Task: estimate the harmonic transition-state theory on optB88-vdW//rev-vdW-DF2 result for the reaction Al(CH3O)* → Al* + CH3O* on Al-terminated D023-ZrAl3(110) (remark: the same calculation in rev-vdW-DF2 missed its lab check on barriers; the barrier may be far too high, as the top wasn't joined to the reactant; no saddle, as the path falls straight to the products).
Answer: log10 of the forward rate constant in s⁻¹ (200 °C) 10.3, log10 of the forward rate constant in s⁻¹ (300 °C) 10.7, log10 of the forward rate constant in s⁻¹ (400 °C) 11.1 and log10 of the backward rate constant in s⁻¹ (300 °C, per site at unit coverages) 6.6

Q: What does harmonic transition-state theory on optB88-vdW//rev-vdW-DF2 give for the reaction Ni(dmap)2* → Ni(dmap)* + dmap* on Ni/Si-terminated NiSi(111) precovered with 3.9 CH3 per nm² (1.54 nm² cell, dmap: 1-dimethylamino-2-propoxide) (remark: the same calculation in rev-vdW-DF2 missed its lab check on clean surfaces' barriers; a bond is so stretched that an adsorbate may be little more than its pieces; the barrier may be far too high, as the path may not begin at the reactant's lowest pose; the saddle has no imaginary mode on a rigid slab; the layer rearranges into a higher form than its reference, and a lower one may exist; DFT didn't follow the whole path; may be too fast, as any rise to the separated fragments isn't counted)?
A: The log10 of the forward rate constant in s⁻¹ (200 °C) is -9.5, the log10 of the forward rate constant in s⁻¹ (300 °C) is -5.7 and the log10 of the forward rate constant in s⁻¹ (400 °C) is -3.0.

Task: estimate the harmonic transition-state theory on RPBE//rev-vdW-DF2 result for the reaction Ni(CH2CHCH)(Cp)* → Ni(Cp)* + CH2CHCH* on Al-terminated NiAl(100) (remark: an earlier saddle may be higher).
Answer: log10 of the forward rate constant in s⁻¹ (200 °C) 11.7, log10 of the forward rate constant in s⁻¹ (300 °C) 12.0, log10 of the forward rate constant in s⁻¹ (400 °C) 12.3 and log10 of the backward rate constant in s⁻¹ (300 °C, per site at unit coverages) 0.1

Q: What does harmonic transition-state theory on optB88-vdW//rev-vdW-DF2 give for the reaction Ir(C2H4)2(Cp)* → Ir(cyclo[CCHCHCHCH])(C2H4)2* + H* on Ir(211) precovered with 7.7 NH per nm² (surface cell area 1.82 nm²) (remark: the same calculation in rev-vdW-DF2 missed its lab check on clean surfaces' barriers; an adsorbate's ring lies on the surface, and has nearly left its metal; may be too fast, as any rise to the separated fragments isn't counted)?
A: The log10 of the forward rate constant in s⁻¹ (200 °C) is 11.3, the log10 of the forward rate constant in s⁻¹ (300 °C) is 12.0 and the log10 of the forward rate constant in s⁻¹ (400 °C) is 12.5.

Task: estimate the harmonic transition-state theory on rev-vdW-DF2 result for the fragmentation of surface-bound SiCl$_3$OH into SiCl$_3$ and OH adsorbates on Si-terminated Mo$_3$Si(110) after preadsorption of 11.8 × 10¹⁴ O atoms/cm² (surface cell area 1.35 nm²) (remark: this method missed its lab check on clean surfaces' barriers; the surface itself rearranges; it may split as it lands; the layer has a lower arrangement that the search missed; only an estimate, as no saddle converged).
Answer: log10 of the forward rate constant in s⁻¹ (200 °C) -7.2, log10 of the forward rate constant in s⁻¹ (300 °C) -3.6 and log10 of the forward rate constant in s⁻¹ (400 °C) -1.1

Task: estimate the harmonic transition-state theory on r2SCAN+rVV10//rev-vdW-DF2 result for AlClF$_2$* → AlClF* + F* on Al/Ru-terminated RuAl(110) (remark: the same calculation in rev-vdW-DF2 missed its lab check on barriers; the slab's lower magnetic state isn't used).
Answer: log10 of the forward rate constant in s⁻¹ (200 °C) 7.2, log10 of the forward rate constant in s⁻¹ (300 °C) 8.5, log10 of the forward rate constant in s⁻¹ (400 °C) 9.4, log10 of the backward rate constant in s⁻¹ (300 °C, per site at unit coverages) 13.1 and log10 of the reaction probability per collision from the gas (300 °C) 0.0

Q: What does harmonic transition-state theory on RPBE//rev-vdW-DF2 give for the Rh(100) surface reaction step Al(CH$_3$)$_3$(s) + RhCl(CO)$_2$(s) → Al(CH$_3$)$_3$Cl(s) + Rh(CO)$_2$(s), with (s) denoting an adsorbed surface species (remark: DFT didn't follow the whole path)?
A: The log10 of the forward rate constant in s⁻¹ (200 °C, per site at unit coverages) is 10.8, the log10 of the forward rate constant in s⁻¹ (300 °C, per site at unit coverages) is 11.0, the log10 of the forward rate constant in s⁻¹ (400 °C, per site at unit coverages) is 11.1 and the log10 of the backward rate constant in s⁻¹ (300 °C, per site at unit coverages) is 11.3.

Q: What does harmonic transition-state theory on rev-vdW-DF2 give for the reaction IrCl(CO)3* → IrCl(CO)2* + CO* on Si-terminated IrSi(011) (axes b < a < c) precovered with 10.2 H per nm² (1.57 nm² cell) (remark: this method missed its lab check on clean surfaces' barriers; the layer rearranges into a higher form than its reference, and a lower one may exist; may be too fast, as any rise to the separated fragments isn't counted)?
A: The log10 of the forward rate constant in s⁻¹ (200 °C) is 12.3, the log10 of the forward rate constant in s⁻¹ (300 °C) is 12.4, the log10 of the forward rate constant in s⁻¹ (400 °C) is 12.4 and the log10 of the reaction probability per collision from the gas (300 °C, if the layer doesn't block it) is 0.0.

Task: estimate the harmonic transition-state theory on RPBE//rev-vdW-DF2 result for the surface reaction H$_2$O_ads → OH_ads + H_ads on Mo(321) with 7.2 × 10¹⁴ cm⁻² of preadsorbed Br (surface cell area 1.11 nm²).
Answer: log10 of the forward rate constant in s⁻¹ (200 °C) 7.4, log10 of the forward rate constant in s⁻¹ (300 °C) 8.3, log10 of the forward rate constant in s⁻¹ (400 °C) 9.0 and log10 of the backward rate constant in s⁻¹ (300 °C, per site at unit coverages) -0.4

Q: What does harmonic transition-state theory on RPBE//rev-vdW-DF2 give for the reaction Hf(CH3O)(MeCp)2(NH2)* → Hf(CH3O)(MeCp)2* + NH2* on Hf/N-terminated HfN(100)?
A: The log10 of the forward rate constant in s⁻¹ (200 °C) is 4.5, the log10 of the forward rate constant in s⁻¹ (300 °C) is 5.9, the log10 of the forward rate constant in s⁻¹ (400 °C) is 6.9 and the log10 of the backward rate constant in s⁻¹ (300 °C, per site at unit coverages) is 10.9.

Task: estimate the harmonic transition-state theory on rev-vdW-DF2 result for CH$_3$NCHCCH$_2$* → CH$_2$CCHNCH$_2$* + H* on Al/Cu-terminated θ-CuAl$_2$(101) (remark: this method missed its lab check on barriers).
Answer: log10 of the forward rate constant in s⁻¹ (200 °C) 0.2, log10 of the forward rate constant in s⁻¹ (300 °C) 2.3, log10 of the forward rate constant in s⁻¹ (400 °C) 3.9 and log10 of the backward rate constant in s⁻¹ (300 °C, per site at unit coverages) 8.2

Task: estimate the harmonic transition-state theory on optB88-vdW//rev-vdW-DF2 result for the reaction Ru(acac)2(CO)2* → Ru(acac)(CO)2* + acac* on Ru(10-15) (acac: acetylacetonate) (remark: the same calculation in rev-vdW-DF2 missed its lab check on barriers; the barrier may be far too high, as the path may not begin at the reactant's lowest pose; DFT didn't follow the whole path).
Answer: log10 of the forward rate constant in s⁻¹ (200 °C) 10.8, log10 of the forward rate constant in s⁻¹ (300 °C) 11.1 and log10 of the forward rate constant in s⁻¹ (400 °C) 11.4

Task: estimate the harmonic transition-state theory on rev-vdW-DF2 result for dissociation of adsorbed Si$_2$H$_6$ into SiH$_3$SiH$_2$* and H* on Si-terminated NbSi$_2$(10$\bar{1}$2) bearing 7.8 CH$_3$O per nm² (surface cell area 1.53 nm²) (remark: this method missed its lab check on clean surfaces' barriers; the surface itself rearranges; an adsorbed state may be short-lived; it may split as it lands; the barrier may be far too high, as the top wasn't joined to the reactant; no saddle, as the path falls straight to the products).
Answer: log10 of the forward rate constant in s⁻¹ (200 °C) -2.1, log10 of the forward rate constant in s⁻¹ (300 °C) -0.1 and log10 of the forward rate constant in s⁻¹ (400 °C) 1.3

Task: estimate the harmonic transition-state theory on optB88-vdW//rev-vdW-DF2 result for the decomposition of adsorbed Ni(CH$_3$CH(CH$_3$)NC(CH$_3$)NC(CH$_3$)CH$_3$) to an adsorbed Ni atom and adsorbed CH$_3$CH(CH$_3$)NC(CH$_3$)NC(CH$_3$)CH$_3$ on the Al-terminated (10$\bar{1}$1) surface of Ni$_2$Al$_3$ (remark: the same calculation in rev-vdW-DF2 missed its lab check on barriers; the barrier may be far too high, as the top wasn't joined to the reactant; no saddle, as the path falls straight to the products).
Answer: log10 of the forward rate constant in s⁻¹ (200 °C) 9.6, log10 of the forward rate constant in s⁻¹ (300 °C) 10.0, log10 of the forward rate constant in s⁻¹ (400 °C) 10.3 and log10 of the backward rate constant in s⁻¹ (300 °C, per site at unit coverages) 9.0

Q: What does harmonic transition-state theory on optB88-vdW//rev-vdW-DF2 give for the reaction TiCpCl3* + SiI3* → TiCpCl2* + SiClI3* on Si/Ti-terminated Ti5Si3(0001) (remark: the same calculation in rev-vdW-DF2 missed its lab check on barriers; the program warned about an electronic state; the path may rise further; a much lower path may exist; only an estimate, as no saddle converged; further bonds break past the saddle)?
A: The log10 of the forward rate constant in s⁻¹ (200 °C, per site at unit coverages) is -5.6, the log10 of the forward rate constant in s⁻¹ (300 °C, per site at unit coverages) is -2.4 and the log10 of the forward rate constant in s⁻¹ (400 °C, per site at unit coverages) is -0.2.

Q: What does harmonic transition-state theory on optB88-vdW//rev-vdW-DF2 give for the reaction Al(acac)(CH3)2* → Al(acac)(CH3)* + CH3* on Cu(111) (acac: acetylacetonate) (remark: the same calculation in rev-vdW-DF2 missed its lab check on barriers)?
A: The log10 of the forward rate constant in s⁻¹ (200 °C) is 4.2, the log10 of the forward rate constant in s⁻¹ (300 °C) is 5.5, the log10 of the forward rate constant in s⁻¹ (400 °C) is 6.4, the log10 of the backward rate constant in s⁻¹ (300 °C, per site at unit coverages) is 5.6 and the log10 of the reaction probability per collision from the gas (300 °C) is -4.0.

Task: estimate the harmonic transition-state theory on rev-vdW-DF2 result for the reaction Sc(CH3NCH2)(N(CH3)2)2* → Sc(N(CH3)2)2* + CH3NCH2* on Sc/Si-terminated ScSi(010) (axes c < a < b) (remark: this method missed its lab check on barriers; further bonds break past the saddle).
Answer: log10 of the forward rate constant in s⁻¹ (200 °C) -4.8, log10 of the forward rate constant in s⁻¹ (300 °C) -1.5, log10 of the forward rate constant in s⁻¹ (400 °C) 0.8 and log10 of the backward rate constant in s⁻¹ (300 °C, per site at unit coverages) 11.6

Q: What does harmonic transition-state theory on r2SCAN+rVV10//rev-vdW-DF2 give for the fragmentation of surface-bound SiH$_3$N(CH$_3$)$_2$ into N(CH$_3$)$_2$ and SiH$_3$ adsorbates on Si-terminated CoSi$_2$(111) after preadsorption of 9.0 × 10¹⁴ Cl atoms/cm² (surface cell area 1.12 nm²) (remark: the same calculation in rev-vdW-DF2 missed its lab check on clean surfaces' barriers; the surface itself rearranges; the layer rearranges into a higher form than its reference, and a lower one may exist; may include a further rebuilding of the surface; a lower path may have been missed; no saddle, and the path may rise further; may be too fast, as any rise to the separated fragments isn't counted)?
A: The log10 of the forward rate constant in s⁻¹ (200 °C) is -17.4, the log10 of the forward rate constant in s⁻¹ (300 °C) is -12.0, the log10 of the forward rate constant in s⁻¹ (400 °C) is -8.3 and the log10 of the reaction probability per collision from the gas (300 °C, if the layer doesn't block it) is -24.8.

Q: What does harmonic transition-state theory on rev-vdW-DF2 give for the reaction Ta(CH3)2(NH)Cl2* → Ta(CH3)2NCl2* + H* on N-terminated ε-TaN(10-11) (remark: this method missed its lab check on barriers; the barrier may be far too high, as the path may not begin at the reactant's lowest pose)?
A: The log10 of the forward rate constant in s⁻¹ (200 °C) is 6.1, the log10 of the forward rate constant in s⁻¹ (300 °C) is 7.5 and the log10 of the forward rate constant in s⁻¹ (400 °C) is 8.6.

Task: estimate the harmonic transition-state theory on r2SCAN+rVV10//rev-vdW-DF2 result for the dissociation of adsorbed SiH$_2$I$_2$ into adsorbed SiHI$_2$ and H on CH$_2$CHCH$_2$-precovered Co/Si-terminated CoSi(100) (3.4 CH$_2$CHCH$_2$/nm²) (surface cell area 1.17 nm²) (remark: the same calculation in rev-vdW-DF2 missed its lab check on clean surfaces' barriers; the layer rearranges into a higher form than its reference, and a lower one may exist; it may split as it lands; the slab's lower magnetic state isn't used).
Answer: log10 of the forward rate constant in s⁻¹ (200 °C) 12.5, log10 of the forward rate constant in s⁻¹ (300 °C) 12.7 and log10 of the forward rate constant in s⁻¹ (400 °C) 12.8

Q: What does harmonic transition-state theory on rev-vdW-DF2 give for the reaction SiHBr3* → SiBr3* + H* on Si/Ti-terminated C54-TiSi2(131) (axes a < b < c) (remark: this method missed its lab check on barriers; it probably has a faster way to split)?
A: The log10 of the forward rate constant in s⁻¹ (200 °C) is 12.9, the log10 of the forward rate constant in s⁻¹ (300 °C) is 12.9, the log10 of the forward rate constant in s⁻¹ (400 °C) is 12.9, the log10 of the backward rate constant in s⁻¹ (300 °C, per site at unit coverages) is 0.0 and the log10 of the reaction probability per collision from the gas (300 °C) is 0.0.

Q: What does harmonic transition-state theory on rev-vdW-DF2 give for Pt(CH$_3$)$_2$(CO)$_2$(ads) → Pt(CH$_2$)(CH$_3$)(CO)$_2$(ads) + H(ads) on Si-terminated PtSi(011), axes b < a < c, at an I precoverage of 5.7 nm⁻² (surface cell area 1.58 nm²) (remark: this method missed its lab check on clean surfaces' barriers; the surface itself rearranges; may be too fast, as any rise to the separated fragments isn't counted)?
A: The log10 of the forward rate constant in s⁻¹ (200 °C) is -12.9, the log10 of the forward rate constant in s⁻¹ (300 °C) is -8.5, the log10 of the forward rate constant in s⁻¹ (400 °C) is -5.5 and the log10 of the reaction probability per collision from the gas (300 °C, if the layer doesn't block it) is -22.4.

Task: estimate the harmonic transition-state theory on r2SCAN+rVV10//rev-vdW-DF2 result for the reaction HN(CH3)2* → N(CH3)2* + H* on Al-terminated γ-TiAl(110) precovered with 17.5 Al per nm² (surface cell area 1.37 nm²) (remark: the same calculation in rev-vdW-DF2 missed its lab check on clean surfaces' barriers; the slab's lower magnetic state isn't used).
Answer: log10 of the forward rate constant in s⁻¹ (200 °C) 5.5, log10 of the forward rate constant in s⁻¹ (300 °C) 6.9, log10 of the forward rate constant in s⁻¹ (400 °C) 7.9, log10 of the backward rate constant in s⁻¹ (300 °C, per site at unit coverages) 2.4 and log10 of the reaction probability per collision from the gas (300 °C) -0.2

Q: What does harmonic transition-state theory on r2SCAN+rVV10//rev-vdW-DF2 give for the decomposition of surface-bound N(CH$_3$)$_2$ to surface-bound CH$_3$NCH$_2$ and hydrogen adatom on Pt(111) (remark: the same calculation in rev-vdW-DF2 missed its lab check on barriers)?
A: The log10 of the forward rate constant in s⁻¹ (200 °C) is 9.9, the log10 of the forward rate constant in s⁻¹ (300 °C) is 10.5, the log10 of the forward rate constant in s⁻¹ (400 °C) is 11.0 and the log10 of the backward rate constant in s⁻¹ (300 °C, per site at unit coverages) is 4.3.